Relaxed structures from a DFT study of interstitial H near the interface of HfO2 on GaAs(110)

They can include metastable forms and reference structures, such as a clean host or a free molecule. Learned potentials proposed many of the starting structures, and made any amorphous part.

A periodic cell (As96Ga96H9Hf78O156, charge -1), relaxed in HSE06:
435
Lattice="11.3358 12.0234 0 -11.3358 12.0234 0 -0.0142 0.5917 27.5038" pbc="T T T"
As 7.058 12.144 0.01
As -4.121 12.303 0.006
Ga 8.208 14.303 0.114
Ga -2.844 14.515 0.104
As -10.073 12.126 0.301
As 1.248 12.142 0.316
As -4.458 16.412 0.27
As 6.904 16.413 0.287
As 1.339 4.038 0.442
Ga -8.491 14.067 0.437
Ga 2.863 14.065 0.446
Ga -2.621 10.43 0.479
Ga 8.699 10.371 0.48
As 1.4 16.07 0.47
Ga -2.83 6.186 0.633
As -3.977 8.355 0.646
Ga -8.654 10.153 0.573
Ga 2.656 10.165 0.577
Ga -2.838 18.19 0.593
As 1.297 8.082 0.724
As 7.333 8.331 0.658
As 1.31 20.103 0.719
Ga 2.638 6.029 0.802
Ga 2.675 18.061 0.807
As -1.512 2.176 2.193
Ga 5.863 12.212 2.211
Ga -5.402 12.26 2.16
As -1.475 14.187 2.324
Ga 0.03 0.225 2.398
As -6.977 10.285 2.353
As 4.314 10.252 2.377
Ga 0.045 12.252 2.443
As -7.016 14.142 2.413
As 4.325 14.146 2.43
Ga -5.665 16.198 2.398
Ga 5.673 16.211 2.418
Ga -0.02 4.086 2.46
As 4.333 6.215 2.507
Ga -5.604 8.272 2.505
Ga 5.707 8.253 2.504
Ga 0.006 16.096 2.471
As -1.376 18.146 2.534
As 4.359 18.263 2.516
As -1.374 6.141 2.564
As -1.356 10.251 2.562
As -1.361 22.268 2.552
Ga -0.073 8.202 2.71
Ga -0.077 20.207 2.694
Ga 8.53 14.184 4.305
As 1.479 4.158 4.407
Ga 2.891 10.244 4.416
Ga -8.435 10.256 4.38
As -9.888 12.243 4.423
As -4.237 12.208 4.362
As 7.099 12.194 4.358
Ga -8.398 14.188 4.438
Ga -2.786 14.182 4.378
As -4.241 16.172 4.417
As 1.497 16.2 4.419
As 7.096 16.179 4.425
Ga -2.849 6.164 4.509
Ga 2.873 6.192 4.488
As -4.205 8.214 4.504
As 7.122 8.196 4.495
Ga -2.814 10.239 4.513
Ga 8.516 10.219 4.505
As 1.465 12.239 4.455
Ga 2.938 14.197 4.454
Ga -2.841 18.174 4.486
Ga 2.887 18.227 4.493
As 1.492 20.247 4.542
As 1.486 8.215 4.56
As -1.392 2.186 6.339
Ga 0.038 0.192 6.449
Ga 0.045 4.179 6.396
As -7.069 10.215 6.426
As 4.278 10.207 6.44
Ga -5.631 12.201 6.373
Ga 5.708 12.199 6.377
As -1.38 14.218 6.396
Ga -5.633 16.197 6.439
Ga 0.057 16.211 6.403
As -1.382 6.187 6.468
As 4.295 6.186 6.489
Ga -5.642 8.216 6.48
Ga 0.034 8.201 6.533
Ga 5.696 8.203 6.478
As -1.37 10.211 6.498
Ga 0.043 12.22 6.471
As -7.047 14.197 6.474
As 4.295 14.197 6.484
Ga 5.702 16.199 6.451
As -1.38 18.211 6.456
As 4.304 18.219 6.495
Ga 0.041 20.221 6.521
As -1.371 22.227 6.488
As 1.474 4.193 8.384
Ga -8.485 10.216 8.443
As -4.207 12.193 8.372
As 7.134 12.189 8.37
Ga -2.803 14.212 8.389
Ga 8.532 14.21 8.356
As 1.48 16.22 8.393
Ga -2.81 6.194 8.463
Ga 2.884 6.195 8.499
As -4.222 8.214 8.478
As 1.463 8.189 8.518
As 7.117 8.206 8.476
Ga -2.774 10.199 8.507
Ga 2.856 10.215 8.453
Ga 8.564 10.191 8.501
As -9.913 12.209 8.49
As 1.43 12.209 8.506
Ga -8.475 14.192 8.47
Ga 2.865 14.193 8.479
As -4.231 16.209 8.453
As 7.108 16.21 8.457
Ga -2.804 18.213 8.456
Ga 2.889 18.221 8.505
As 1.463 20.211 8.513
As -1.344 2.21 10.336
Ga -5.648 12.195 10.345
Ga 5.692 12.194 10.346
Ga 0.078 4.207 10.368
As -1.343 14.234 10.363
Ga -5.694 16.206 10.441
Ga 0.081 16.229 10.375
Ga 5.644 16.206 10.445
As -1.391 6.181 10.456
As 4.275 6.215 10.527
Ga 0.067 8.15 10.535
Ga -5.672 8.242 10.459
Ga 5.666 8.238 10.456
As -7.125 10.224 10.471
As -1.326 10.168 10.517
As 4.218 10.222 10.477
Ga -11.299 12.212 10.544
As -7.084 14.184 10.486
As 4.257 14.183 10.491
As -1.39 18.201 10.454
As 4.278 18.24 10.533
Ga 0.068 20.169 10.532
As -1.324 22.188 10.512
Ga 0.039 12.212 10.556
As -4.045 12.191 12.211
As 7.297 12.189 12.208
As 1.537 4.175 12.331
Ga -2.833 14.309 12.27
Ga 8.509 14.308 12.251
As 1.54 16.198 12.338
Ga -2.94 6.219 12.36
As -4.301 16.224 12.442
As 7.04 16.222 12.442
Ga -2.938 18.24 12.36
As -4.299 8.238 12.462
As 7.04 8.235 12.458
Ga -2.753 10.127 12.503
Ga 8.586 10.124 12.5
Ga -8.593 10.21 12.493
Ga 2.751 10.21 12.498
As 1.464 8.118 12.575
As -9.964 12.234 12.645
Ga -8.418 14.156 12.584
Ga 2.921 14.156 12.587
As 1.461 20.139 12.575
Ga 2.983 6.15 12.654
As 1.378 12.233 12.651
Ga 2.985 18.172 12.661
Ga -5.656 12.103 13.932
Ga 5.691 12.104 13.934
As -1.307 2.346 14.201
Ga 0.003 4.505 14.15
As -1.306 14.371 14.213
Ga 0.004 16.532 14.155
As -1.657 6.244 14.408
Ga -0.151 8.201 14.422
As -7.174 10.235 14.407
As 4.172 10.236 14.41
As -1.659 18.268 14.412
Ga -0.152 20.224 14.426
Ga -5.681 8.252 14.514
Ga 5.658 8.25 14.51
Ga -5.641 16.189 14.528
Ga 5.702 16.183 14.53
Ga -0.202 12.234 14.631
Ga 11.129 12.234 14.63
As -6.986 14.087 14.564
As 4.357 14.084 14.563
As -1.533 10.199 14.679
As -1.536 22.222 14.682
As 4.303 6.191 14.753
As 4.311 18.208 14.758
H -2.344 14.421 15.315
H 8.982 14.427 15.294
O 1.16 5.066 15.434
O 1.168 17.093 15.433
O -4.867 11.686 15.601
O 6.48 11.692 15.605
H -4.73 8.479 15.736
H 6.616 8.469 15.728
O 7.018 16.148 15.962
O -4.324 16.162 15.959
O 0.396 8.032 16.318
O 0.395 20.055 16.323
O 0.07 0.735 16.515
O 0.081 12.759 16.509
Hf -6.981 11.944 16.62
Hf 4.36 11.948 16.619
Hf -3.013 5.618 16.735
Hf -3.017 17.65 16.743
Hf 1.558 6.27 16.832
Hf 1.555 18.291 16.838
O -2.684 7.883 17.207
O -2.684 19.916 17.22
O -2.281 3.823 17.31
Hf -1.115 9.066 17.334
O -2.29 15.848 17.31
Hf -1.11 21.094 17.342
O -4.813 6.297 17.429
Hf -4.117 11.618 17.386
Hf 7.219 11.619 17.394
O -4.812 18.332 17.438
O -8.617 10.77 17.48
O 2.726 10.774 17.482
O -8.276 13.23 17.463
O -5.494 13.223 17.467
O 3.069 13.235 17.464
O 5.844 13.225 17.474
Hf -0.962 2.334 17.649
O 3.226 7.505 17.631
Hf -0.958 14.365 17.641
Hf -4.429 14.895 17.613
Hf 6.91 14.896 17.628
O 3.225 19.519 17.627
O 2.881 4.936 17.708
O -2.817 13.341 17.679
O 8.513 13.344 17.69
O 2.878 16.954 17.719
O -5.984 10.525 17.774
O 5.356 10.527 17.77
O -2.371 10.661 17.796
O 8.966 10.666 17.816
O -6.261 15.815 17.851
O 5.078 15.813 17.852
Hf 4.628 5.956 18.008
O 0.218 17.58 18.05
Hf 4.628 17.97 18.008
O 0.226 5.559 18.053
Hf -10.054 12.205 18.064
Hf 1.291 12.215 18.06
O 1.063 2.472 18.21
O 1.07 14.502 18.202
Hf -8.15 15.061 18.38
Hf 3.192 15.059 18.392
Hf -7.654 9.305 18.474
Hf 3.693 9.312 18.479
O -2.629 5.951 18.741
O 0.037 10.435 18.682
O -2.633 17.976 18.748
O 0.047 22.452 18.681
Hf -3.93 7.561 18.925
Hf -3.927 19.596 18.941
O -0.724 7.951 19.06
O -0.527 12.972 19.118
O 10.796 12.968 19.132
O -0.725 19.972 19.064
O -6.072 7.751 19.224
O 5.269 7.77 19.226
O -4.084 11.784 19.481
O 7.244 11.797 19.495
Hf -0.802 5.941 19.646
Hf -2.01 11.702 19.587
Hf 9.314 11.703 19.609
O -4.204 15.239 19.641
O -0.932 3.47 19.679
O 7.143 15.249 19.664
O -0.926 15.499 19.663
Hf -0.802 17.964 19.65
O 2.138 9.094 19.864
O -3.669 9.272 19.85
O 7.669 9.289 19.873
O 2.133 21.097 19.859
O 2.227 3.771 20.046
O -9.421 12.707 19.988
O 1.927 12.72 19.983
O -7.029 14.18 20.027
O 4.328 14.179 20.044
O -6.43 17.275 19.971
O 4.91 17.256 19.98
O 2.235 15.783 20.059
O -7.146 10.341 20.21
O 4.199 10.366 20.217
Hf 0.706 2.423 20.442
Hf 0.147 9.165 20.378
Hf 0.704 14.445 20.438
Hf 0.148 21.18 20.387
Hf -5.075 10.467 20.629
Hf 6.267 10.484 20.658
O -4.104 6.825 20.828
O -4.096 18.863 20.839
Hf -2.573 3.401 20.935
O -2.401 13.276 20.941
Hf -2.577 15.43 20.902
Hf -5.833 15.491 20.946
O 0.651 6.4 21.042
O 8.923 13.282 20.98
Hf 5.513 15.485 20.975
O 0.654 18.404 21.047
O -1.23 10.608 21.085
O -1.223 22.626 21.089
O -1.947 5.293 21.23
Hf -7.865 12.63 21.243
Hf 3.479 12.627 21.249
O -1.941 17.314 21.233
Hf 5.253 6.805 21.267
Hf 5.242 18.823 21.26
O 3.277 7.077 21.444
O 3.274 19.087 21.45
Hf 2.244 5.177 21.562
O -5.934 12.097 21.574
O 5.41 12.114 21.613
Hf 2.244 17.191 21.578
O -1.298 8.058 21.688
Hf 3.111 9.169 21.743
O -1.304 20.068 21.692
Hf 3.101 21.183 21.744
O -6.063 8.821 21.875
O 5.274 8.834 21.882
O 0.137 1.298 22.087
O 0.873 3.706 22.113
O 0.158 13.312 22.081
O 0.877 15.718 22.118
O -4.149 16.367 22.076
O 7.202 16.359 22.118
O 1.127 8.925 22.23
O -7.251 16.321 22.226
O 4.097 16.309 22.248
O 1.126 20.932 22.227
O -3.847 10.817 22.325
O 7.516 10.856 22.345
Hf -3.18 6.263 22.585
O -8.296 11.066 22.554
O 3.04 11.07 22.561
O -8.485 13.908 22.569
O 2.884 13.902 22.591
Hf -3.155 18.287 22.609
Hf -2.16 9.582 22.745
O -5.476 14.336 22.666
O 5.912 14.345 22.719
Hf -2.15 21.602 22.749
Hf -1.684 12.928 22.845
O -2.048 15.003 22.802
O -2.04 2.996 22.86
Hf 9.647 12.929 22.879
Hf 0.18 7.26 23.067
Hf 0.158 19.249 23.086
O -5.48 6.509 23.182
O -5.49 18.55 23.184
O -3.604 8.261 23.34
O -3.602 20.298 23.349
O 1.751 5.902 23.379
Hf -5.12 12.263 23.374
Hf 6.24 12.275 23.409
O 1.749 17.907 23.394
O -1.369 6.067 23.622
Hf 0.925 2.419 23.747
O -1.37 18.087 23.661
O -1.331 11.15 23.793
O 10.009 11.154 23.803
Hf 0.929 14.444 23.752
Hf 5.792 8.645 23.919
Hf -5.545 8.657 23.908
O -7.814 8.838 23.94
O 3.513 8.849 23.947
Hf -7.146 15.074 23.942
Hf -3.793 15.204 23.943
O -3.465 13.147 23.957
Hf 4.205 15.067 23.97
Hf 7.577 15.211 24.018
O 7.889 13.167 24.052
O -1.095 8.609 24.188
O -1.072 20.648 24.178
O -5.82 10.606 24.298
O 5.52 10.607 24.299
O -3.546 5.326 24.482
O -6.782 12.973 24.456
O 4.574 12.977 24.488
O -3.577 17.348 24.471
O -0.637 1.449 24.617
Hf -7.952 11.375 24.552
Hf 3.399 11.378 24.556
O -0.639 13.466 24.596
O 1.705 12.441 24.669
O -9.635 12.453 24.658
O 2.398 3.225 24.833
O 3.976 5.05 24.773
O 2.407 15.239 24.843
O 3.982 17.063 24.794
O 0.159 4.242 24.906
O 0.158 16.234 24.924
O -5.46 15.56 24.975
O 5.901 15.568 25.019
O 0.874 7.29 25.168
Hf -5.541 17.699 25.204
Hf 5.789 17.714 25.197
O 0.88 19.314 25.178
Hf 2.013 5.26 25.288
O 0.95 9.879 25.334
Hf 2.001 17.267 25.308
O 0.972 21.918 25.326
Hf -1.544 5.102 25.38
Hf -0.048 11.676 25.391
Hf -0.041 23.686 25.398
Hf -1.584 17.002 25.472
O -5.649 7.631 25.557
O 5.666 7.623 25.563
O -2.609 15.286 25.583
Hf 2.541 8.544 25.677
Hf 2.542 20.563 25.672
O -2.538 3.383 25.789
Hf -0.606 8.585 26.089
Hf -0.616 20.58 26.086
O -7.915 10.315 26.31
O 3.406 10.321 26.315
O 3.096 6.772 26.422
O 3.113 18.797 26.418
O -1.671 18.876 26.53
O -1.601 6.793 26.572
O -1.319 10.441 26.602
O -1.326 22.452 26.603
H -7.452 14.642 26.781
H 3.908 14.606 26.793
H -4.9 8.88 26.962
H 6.416 8.883 26.967
H -1.505 16.337 27.37
